Calculated properties

Crystal  Symmetry  Case  Theory  Remark  Result
HfSiO4  I41/amd  B–Y complex (B_Si–Y_Hf), charge 0, atom: O with 1 B at 1.54 Å, 1 O at 1.54 Å, 1 Hf at 2.25 Å and 1 Y at 2.64 Å, 1.5 Å from the defect  r2SCAN meta-GGA  -  ground-state Bader charge of O -0.80 e
asymmetric coincidence boundary in fcc Ir (Σ27, 35.4°, (1 -4 1)∥(-11 -4 5)) with an O interstitial  -  site ranked 2 of 123 from the most stable by a learned potential, 1.06 solute atoms per nm²  PBEsol + spin-orbit coupling + Landauer transport  the same calculation in r2SCAN missed its lab check on pure metals' clean boundaries; the solute changed the boundary's structure  ΔγGB (specific resistance change from the clean GB) 0.010 fΩ m²; area-normalized resistance 0.658 fΩ m²; electron reflection coefficient R (mean), (1 -4 1) side incidence 56.1 %; electron reflection coefficient R (mean), (-11 -4 5) side incidence 55.8 %; conductance per area from the Landauer formula 0.8504 ×10¹⁵ S/m²
a-Ga-Zn-O (cation ratio Ga:Zn = 5:1)  -  O atom (bonded to 3 Ga; 3.88 Å from the defect) at an O vacancy holding two H (charge +2; as one H on metal and a hydroxyl; the missing O was bonded to 2 Ga and 1 Zn; nearest metals Ga at 1.8 Å, Ga at 2.1 Å, Zn at 2.5 Å, Ga at 2.9 Å and Ga at 3.1 Å)  LAK on r²SCAN geometries  such values missed their lab check; a learned potential made the glass  ¹⁷O quadrupolar coupling constant C_Q -4.46 MHz
AlN(0001) with NH2 (θ = 3/4) and NH3 (θ = 1/4) coadsorbed on separate top-layer Al atoms  -  surface N atom (bonded to 2 H, and to C of the adsorbate; accepting an H bond from N, donating an H bond to N; 1.8 Å above the adsorbate-free surface's top heavy atom) beside reacted CO2 (turned into CH2NO2 (with NH2 from the slab, on Al)), coverage 1.00 per nm²  HSE06 ΔSCF on r²SCAN+rVV10 geometries  its lab check passed, but had no case like this; the slab has an unscreened polarization field; the slab's own field lowers the top's lines by roughly 0.55 eV against the substrate's; other products may be lower  N 1s core-level binding energy (CLBE, from the surface's pre-adsorption vacuum level, aligned to one measured peak) 403.66 eV; N 1s core-level shift with respect to the substrate line 2.91 eV
Ga on Si's site near the interface of Si3N4 on the polar faces of Al0.25Ga0.75N  -  4.0 Å into the amorphous Si3N4 from interface 1, the metal face, (0001), of Al0.25Ga0.75N against Si3N4, at a site bonded to 4 N  TASK  one site in one model; one charge is only metastable; the glass itself may hold the carrier; its rebonding leaves an atom further out short of a bond; involves a charge at which the stack's own anions bond to each other; the same calculation in HSE06 missed its lab check  thermodynamic charge transition level ε(+1/0) referenced to the Al0.25Ga0.75N valence band maximum 0.01 eV; thermodynamic charge transition level ε(+1/-1) referenced to the Al0.25Ga0.75N valence band maximum 0.28 eV
N2O(a) → N2(a) + O(a) on Ru(0001) precovered with 0.6 p-cymene/nm²  -  1.59 nm² cell, cymene: p-cymene  harmonic transition-state theory on optB88-vdW//rev-vdW-DF2  the same calculation in rev-vdW-DF2 missed its lab check on clean surfaces' barriers; any barrier to entering the layer is left out  log10 γ (reaction probability per gas-phase collision with the surface, no blocking by the layer, 300 °C) 0.0
zinc-blende Si0.5Ge0.5  F-43m  F–O complex (F_i–O_i), an ordered alloy, charge 0, spin 1/2, about Cs symmetry, nucleus: Si with 4 Ge at 2.39 to 2.43 Å and 1 F at 2.70 Å, 6.13 Å from the atom with the most spin, mean of 2 alike  PBEsol on HSE06 geometries  this charge is never the stable one; sensitive to the k-mesh  local spin population from Voronoi analysis 0.020 electrons
a-In-Ga-O (cation ratio In:Ga = 3:1)  -  O atom (of those within 4 Å) whose 1s level changes most at an O vacancy (charge 0)  LAK ΔSCF on r²SCAN geometries  not checked against measurements; a learned potential made the glass; some sites may ionize in a larger cell; some sites aren't minima in HSE06; some sites include a lasting rearrangement of the glass  chemical shift of the O 1s binding energy with respect to its average in the defect-free film, averaged over the 3 O atoms bound to 3 In and 1 Ga 0.45 eV; site-averaged O 1s CLS in 4-fold indium coordination (5 sites, site BE minus mean O BE in the defect-free film) 0.02 eV; chemical shift of the O 1s binding energy with respect to its average in the defect-free film, averaged over the 3 O atoms bound to 1 In and 2 Ga 0.15 eV
m-ZrO2  -  Mo dopant on a Zr site, charge 0, spin 1, about C1 symmetry, nucleus: O with 1 Mo at 2.02 Å and 2 Zr at 2.07 to 2.17 Å, 2.02 Å from the atom with the most spin  r²SCAN on HSE06 geometries  -  ¹⁷O quadrupolar coupling constant CQ -2.11 MHz; local spin population from Voronoi analysis 0.050 electrons
fluorinated m-ZrO2(-111), F areal density 18.0 × 10¹⁴ cm⁻²  -  reaction Zr(acnac)* + F* + Hacnac(g) → Zr(acnac)2* + HF(g) (acnac = 4-iminopent-2-en-2-olate) at a top Zr atom (originally bonded to 6 F; already out on the surface, 6.4 Å from its lattice site), in a rebuilt form of the surface, 1.33 nm² cell  RPBE//r²SCAN+rVV10  not checked against measurements; includes a rearrangement of the surface; the surface has many rebuilt forms, and lower ones may exist; the surface is metastable, as it has a lower form  energy of reaction for ligand uptake 0.36 eV
rock-salt AlN co-doped with 12.5 at.% Li and 25 at.% Si (cation basis)  -  stress-free, one quasi-random Al30Si12Li6N48 cell  DFT (PBEsol)  the same calculation in r2SCAN+rVV10 missed its lab check  ΔE relative to wurtzite 236.0 meV per formula unit
splitting of H2* into 2 H* on Al-terminated Al3Ta(110) with Ta precoverage of 15.8 per nm²  -  1.4 nm² cell  harmonic transition-state theory on RPBE//rev-vdW-DF2  -  log10 kb (s⁻¹ per site, unit coverages) at 300 °C -3.3; log10 of the reaction probability per incident gas molecule at 300 °C -0.5
the reaction Sc(Me-amd)Cp2* → Sc(Me-amd)(Cp)* + (Cp)* on Al/Sc-terminated Al3Sc(111) precovered with 2.0 (Cp) per nm²  -  2.03 nm² cell, Me-amd: N,N'-dimethylacetamidinate  r²SCAN+rVV10//rev-vdW-DF2  the same calculation in rev-vdW-DF2 missed its lab check on clean surfaces' barriers; the path may rise further; only an estimate, as no saddle converged  transition-state energy relative to the adsorbed reactant 0.75 eV
substitutional Rh at the Nb site 4.1 Å below the Si-terminated NbSi2(10-12) surface  -  -  BEEF-vdW on rescaled rev-vdW-DF2 geometries  the same calculation in rev-vdW-DF2 missed its lab check on pure metals  formation energy of substitutional Rh on the Nb site (referenced to the elemental solids) 0.86 eV
ordered Mg0.5Zn0.5Se  P-4m2  P dopant on a Se site, an ordered alloy  r²SCAN+rVV10  -  Bader charge on P for defect charge state q = +2 -0.58 e; Bader charge on P for defect charge state q = 0 -1.17 e; Bader charge on P for defect charge state q = -1 -1.55 e
ordered In0.125Al0.875N  Cm  Pt dopant on an In site, an ordered alloy, with the pure elements as reservoirs  rev-vdW-DF2 with HSE06 band edges  not checked against measurements  defect formation enthalpy with the Fermi energy at midgap 3.87 eV; ground-state defect charge for EF − EV = Eg/2 0.00 e
monoclinic (P21/c) ZrO2 with Al on 6.25% of cation sites and H on 3.12% of anion sites  -  stress-free, one quasi-random Zr30Al2O62H2 cell  r²SCAN+rVV10  -  volumetric mass density 5.658 g/cc; effective frequency of the polar phonons 359 cm-1
Zn-doped GaSb (F-43m, 6.25% of Ga sites substituted, 1.1×10²¹ cm⁻³)  -  periodic array of neutral dopants, at the undoped r2SCAN+rVV10 lattice, no spin-orbit coupling  TASK on r²SCAN geometries  not checked against measurements  Ec(L) − E_CBM in the undoped host 0.225 eV; change with doping in the height of the L valley above the conduction band edge -0.032 eV; Ec(0.81 ΓX) − E_CBM in the undoped host 0.683 eV; change in E_valley − Ec on doping for the conduction valley at k = 0.81 ΓX -0.052 eV
a-In-Zn-O (cation ratio In:Zn = 1:5)  -  H on metal at an O vacancy holding two H (charge +2)  r2SCAN meta-GGA  such values missed their lab check, which had only other elements; a learned potential made the glass; some sites include a lasting rearrangement of the glass  unsigned quadrupolar coupling C_Q of the ²H nucleus, average of 6 sites 0.047 MHz; smallest absolute ²H quadrupole coupling constant C_Q among 6 sites 0.031 MHz; ²H C_Q magnitude (max. of 6 sites) 0.056 MHz; SD (1σ) of abs(C_Q) for ²H over 6 sites 0.009 MHz
cubic Y2O3  -  Ge–vacancy complex (Ge_Y–v_Y), charge -1, spin 1/2, on the Y site with 6 O at a mean 2.28 Å and the Y site with 6 O at a mean 2.28 Å, about C1 symmetry, nucleus: O with 1 Ge at 1.81 Å and 3 Y at 2.49 to 2.67 Å, 2.68 Å from the atom with the most spin  HSE06 hybrid DFT  this charge is never the stable one  ¹⁷O HFC principal value Aii (lowest in magnitude) -0.46 MHz; intermediate-magnitude principal value of the ¹⁷O hyperfine tensor -0.73 MHz; principal component of A(¹⁷O) with the largest absolute value -32.4 MHz; core contribution to the ¹⁷O Fermi contact term 8.75 MHz
phosphorus-doped γ-InSe, R3m, with P substituting for 6.25% of the Se atoms (1.1×10²¹ /cm³)  -  bulk layered crystal, periodic array of neutral dopants, site beside 3 In (in its layer's lower half, along z), at the undoped r2SCAN+rVV10 lattice, site symmetry 3m, no spin-orbit coupling  r²SCAN on r²SCAN+rVV10 geometries  not checked against measurements; another form is close in energy, and other methods may prefer it; the mass is rough, as the band is strongly mixed  band velocity at the Fermi surface normalized to the undoped band's (corrected for the dopant array's band folding) 0.97
alpha-Ge  -  S–F complex (S_Ge–F_i), at the measured lattice, charge +1, C3v symmetry  RPBE  the cell may be too small  F–Ge bond length at the defect (64-site supercell, single k-point) 1.968 Å; mean S–Ge distance over 3 neighbors of the defect S atom in a 64-site cell with one k-point 2.465 Å
NiSi  Pnma  freestanding 1.28 nm thick membrane with (100) surface orientation, made, 20 atomic layers, both faces Si-terminated and cut 0.87 Å above the next Ni layer, with 5.4 Cl atoms/nm² adsorbed in an ordered layer on the top face, 300 K, current along [001]  r2SCAN meta-GGA  not checked against measurements  Sharvin conductance per unit width 4.35 G₀/nm; ballistic electrical conductance divided by cross-section area 0.264 ×10¹⁵ S/m²; ballistic conductance per unit area relative to bulk 0.525; fraction of bulk conductivity at the same constant scattering time 0.272; fraction of the adsorbate-free film's ballistic conductance along the same lattice direction 0.690
gas-phase dissociative attachment (e + Sb(NCO)3 → NCO⁻ + Sb(NCO)2)  -  -  PBE0-D3(BJ)//ωB97X-D3(BJ)  not checked against measurements  thermochemical reaction threshold ΔE(0 K) -0.07 eV
a shorted capacitor of wurtzite ZnO (0001) between V-ended VN(111) electrodes  -  8 cation planes thick, rock-salt VN strained to fit the film, single domain, at the interface that the polarization points away from  r²SCAN+rVV10  not checked against measurements; an electrode reconstructed; an interface reacted  interplanar distance from the film's interfacial cation layer to the nearest electrode plane 2.60 Å; first-layer buckling of the electrode 0.02 Å; σ_Bader (electrode half next to the interface) 9.65 e/nm²; avg. Bader charge, outermost film O -1.24 e; max. height of film O above the film's terminating cation layer 1.35 Å
reaction IrCl3* + H* → IrCl2* + HCl* on Si-terminated IrSi(011) (axes b < a < c) precovered with 12.7 H per nm²  -  1.57 nm² cell  harmonic transition-state theory on optB88-vdW//rev-vdW-DF2  the same calculation in rev-vdW-DF2 missed its lab check on clean surfaces' barriers; it may split as it lands; the layer rearranges into a higher form than its reference, and a lower one may exist; a lower path may have been missed; may be too fast, as any rise to the separated fragments isn't counted  log10 of the forward rate constant in s⁻¹ at 200 °C, per site at unit coverages 2.8; log10 of the forward rate constant in s⁻¹ at 300 °C, per site at unit coverages 4.7; log10 of the forward rate constant in s⁻¹ at 400 °C, per site at unit coverages 6.1
gaseous OSiMe3  -  name: trimethylsiloxyl radical  binary-encounter-Bethe (BEB) theory on G0W0 levels//ωB97X-D3(BJ)  not checked against measurements  total ionization cross section at an incident electron energy of 12 eV 0.173 Å²; total ionization cross section at an incident electron energy of 15 eV 1.24 Å²; total ionization cross section at an incident electron energy of 20 eV 4.56 Å²; total ionization cross section at an incident electron energy of 30 eV 9.30 Å²; total ionization cross section at an incident electron energy of 50 eV 13.2 Å²; total ionization cross section at an incident electron energy of 70 eV 14.0 Å²
adsorbate-free Ti(0001)  -  C atom (in C5H7O; bonded to H and 2 C, and to Ti of the surface) of reacted acetylacetone (enol) (split into C5H7O (on Ti), O (on Ti) and H (on Ti)), coverage 0.84 per nm²  r²SCAN ΔSCF on r²SCAN+rVV10 geometries  its lab check passed, but had no case like this; other products may be lower  binding energy of the C 1s photoemission line (zero at the Fermi level, calibrated using one measured line) 283.92 eV
OsAl  Pm-3m  Na diffusing by the vacancy mechanism, on Al's site, paired with a vacancy of Al  PBEsol on r²SCAN geometries  the same calculation in r2SCAN missed its lab check; a lower, disordered structure isn't counted  activation energy of diffusion at a fixed vacancy concentration 2.81 eV
a-Ga-Zn-O (cation ratio Ga:Zn = 1:2)  -  O atom (bonded to 1 Ga and 3 Zn; 3.30 Å from the defect) at interstitial H (charge +1; as a hydroxyl; nearest metals Zn at 2.3 Å, Zn at 2.5 Å, Ga at 2.6 Å, Zn at 2.8 Å and Ga at 2.9 Å)  HSE06 on r²SCAN geometries  such values missed their lab check; a learned potential made the glass; includes a lasting rearrangement of the glass; the sign means little, as η is near 1  ¹⁷O quadrupolar coupling constant C_Q -1.98 MHz
hydroxylated monoclinic HfO2(001), with 7.6 bridging OH per nm²  -  C atom (in C2H5Zn; bonded to 3 H and C) of the adsorbed product of the step O-H* + ZnEt2 → O-ZnEt* + C2H6, coverage 0.95 per nm²  HSE06 ΔSCF on r²SCAN+rVV10 geometries  not checked against measurements; the product may have lower forms  C 1s binding energy shift vs. C bonded to 3 H and C in gas-phase DEZ -1.00 eV
Ti(C6H6)2(ads) on Ti5Si3(0001) with Si/Ti termination  -  -  RPBE//rev-vdW-DF2  the same calculation in rev-vdW-DF2 missed its lab check  energy of adsorption (negative = exothermic) -0.50 eV; formation energy with Ti(s), CH4(g) and H2(g) as reference states 13.94 eV